First-principles data

Within r²SCAN, Pb₂S₃TeZn₂ (space group R3m, rhombohedral) (lattice fixed to that of Cd₂Zn₂S₃Te) is found to have an average distance from each atom to its closest neighbor of 2.472 angstrom and an average nearest-neighbor distance at the 4-coordinate Pb site of 2.797 angstrom. AlH₃K₃Sb₃Sc₂ (space group R3, rhombohedral) (lattice fixed to that of Rb₃Sc₂AlSb₃H₃) was studied in GGA-PBEsol, where its static relative permittivity equals 12. HfMoGe4 (space group C2/m) was studied in r2SCAN-L, where its computed energy gap equals 0.0 eV. Within r²SCAN, BaCdMoO₆Sr (space group F4̄3m, cubic) is found to have a formation energy of -2.5 eV/atom. Within r2SCAN+D3(BJ), HfSSe (space group P3m1) (at 6 GPa) (remark: without LO-TO splitting) is found to have a highest Γ-point phonon frequency of 351 cm⁻¹. Within r²SCAN, LiNSn (space group P6₃mc, hexagonal) (lattice fixed to that of LiGeN) is found to have a computed energy gap of 0.6 eV. SnCl3 (space group C2/m) (at 8 GPa) was studied in PBEsol+D3 (remark: doubtful: the cells may differ in a second way, such as a distortion that only some of them made, so their differences needn't come from the stated change), where its lowest q = 0 optical phonon frequency ν_opt (minus sign if imaginary) equals -56.21 cm⁻¹. Ge₂Ir₃Ni₃Si (space group P6̄2m, hexagonal) was studied in PBEsol+DMFT, where its largest screened d-shell local moment in the paramagnetic phase equals 0.053 Bohr magnetons, its max. d-shell μ_inst equals 0.961 Bohr magnetons and its quasiparticle mass enhancement equals 1.104. Within r²SCAN, Ba4SbCl5 (space group Immm) (on the lattice of Ba4AsCl5) is found to have a lowest q = 0 optical phonon frequency ν_opt (minus sign if imaginary) of 18.62 cm⁻¹, a one-third of the trace of the high-frequency dielectric tensor of 3.825 and a directionally averaged long-wavelength refractive index of 1.956. AcAg₂BSe₄ (space group I222, orthorhombic) was studied in vdW-DF2, where its volume equals 26 Å³/atom. Within GGA-PBEsol, AlGaInZr (space group Pmmm, orthorhombic) is found to have a density of states N(E) averaged over approximately EF ± 0.2 eV of 0.405 states/eV per atom, a mean carrier speed at the Fermi energy of 6.438 10⁵ m/s, an isotropic shear modulus μ (Hill approximation) of 47.27 GPa, a Hill-averaged Young's modulus of 122.0 GPa, a Drude ħω_p (rms average over x, y and z) of 5.740 eV and a product of resistivity and electron mean free path, averaged over directions of 12.27 10⁻¹⁶ Ω m². Within GGA-PBEsol, Hg₅SeTe₄ (space group R3m, rhombohedral) is found to have an isotropic shear modulus μ (Hill approximation) of 13.82 GPa, a Hill-averaged Young's modulus of 37.46 GPa, a C11 of 66.29 GPa, a C12 of 33.97 GPa, a C13 of 29.37 GPa and a C33 of 71.15 GPa. MgCdSnSe2S (space group Cm) was studied in AM05 (remark: doubtful: it includes the strain energy of another functional's geometry), where its E_mix (ref. MgCdSnS₃ and MgCdSnSe₃, both P3m1) equals 5.249 meV/atom. GaIn₂P₃ (space group P3m1, trigonal) was studied in r²SCAN, where its lattice constant a equals 4.068 angstrom, its unit-cell parameter c equals 10.00 angstrom, its density ρ equals 4.546 g/cm3, its average distance from each atom to its closest neighbor equals 2.455 angstrom, its shortest Ga–neighbor distance in the first coordination shell equals 2.356 angstrom and its longest Ga–neighbour distance in the first coordination sphere equals 2.455 angstrom. GeSe2 (space group R-3m) (on the lattice of PtSe2) was studied in rVV10 (remark: without LO-TO splitting), where its highest Γ-point phonon frequency equals 240 cm⁻¹. AsBaK (space group F4̄3m, cubic) was studied in GGA-PBEsol, where its largest normal-mode wavenumber at the simulation cell's Brillouin-zone center equals 137.5 cm⁻¹.